DFT results

## amorphous InGaZnO4 of low density (4.75 g/cm³), Ga atom (with a share of the trapped electrons; neighbours O at 1.84, 1.84 and 1.95 Å; nearest metal In at 2.68 Å; 1.63 Å from the defect) at an O vacancy (charge 0; the missing O was bonded to 1 In and 2 Ga; nearest metals In at 1.6 Å, Ga at 1.6 Å, Ga at 2.5 Å, Ga at 3.3 Å and Ga at 3.6 Å)
HSE06 ΔSCF on r²SCAN geometries results
remark: not checked against measurements; a learned potential made the glass; includes a lasting rearrangement of the glass
EB(Ga 2p) − ⟨EB(Ga 2p, defect-free film)⟩: -0.87 eV